PBE+D3(BJ) run on rhombohedral Sb2Se3, isolated sheet, 3-layer stack finished: electron affinity (EA) = 4.94 eV; vs experiment: Sb2Se3 (Pnma): electron affinity 4.15 eV
PBEsol run on vanadium molybdenum nitride (VMoN2) (P-3m1), (10-10) surface, 9.6 Å thick film finished: density of states within about 0.2 eV of the Fermi energy = 0.493 states/eV per atom
r2SCAN run on TlSe-type InTlS2 (I4/mcm), (100) surface, 3.9 Å thick film finished: electron affinity (EA) = 4.11 eV
rev-vdW-DF2 run on ordered CrSe0.5Te0.5 (P4mm) finished: unit-cell edge length a = 3.552 Å, cell parameter along the c axis = 6.402 Å, crystallographic density Dx = 6.384 g cm⁻³, average distance from each atom to its closest neighbor = 2.473 Å, average layer-to-layer distance = 6.402 Å